First-principles data

[r2SCAN with the RPA's correction] LiAu3 [I4/mmm]: average vacancy-set energy with RPA correction = 0.90 eV
[r2SCAN with the RPA's correction] CaPt [P63/mmc]: average vacancy-set energy with RPA correction = 1.85 eV
[r2SCAN with the RPA's correction] ErPt [P63/mmc]: average vacancy-set energy with RPA correction = 2.18 eV
[r2SCAN with the RPA's correction] LaAuAl6 [P4/mmm]: average vacancy-set energy with RPA correction = 0.47 eV
[r2SCAN with the RPA's correction] Pd3Ga [P63/mmc]: average vacancy-set energy with RPA correction = 1.08 eV
[r2SCAN with the RPA's correction] NbPd2Pt [I4/mmm]: average vacancy-set energy with RPA correction = 2.16 eV
[r2SCAN with the RPA's correction] TaPd3 [P63/mmc]: average vacancy-set energy with RPA correction = 2.00 eV
[r2SCAN with the RPA's correction] TiPd3 [I4/mmm]: average vacancy-set energy with RPA correction = 1.87 eV
[r2SCAN with the RPA's correction] MnP-type NiSi [Pnma]: average vacancy-set energy with RPA correction = 1.35 eV